DFT results

Compound; Case; Method; Remark; Binding energy of the complex (positive if bound) for Mg_Hf^1+ + Sc_Hf^1- -> (Mg_Hf–Sc_Hf)^0 [eV]
monoclinic hafnia; Sc_Hf–Mg_Hf complex; PBE0; the host may rearrange around Mg_Hf(+1); 0.68